formula, symmetry, functional, computed minimum direct energy gap [eV]
orthorhombic Eu2H2(BH4)Br, Pmm2, r²SCAN, 0.64
monoclinic NaLi2AlH6, Pc, r²SCAN, 3.89